LDA predicts that FePd2Au (P4/mmm) (120° spin spiral) has a magnetic moment per atom of 0.00 μB per atom.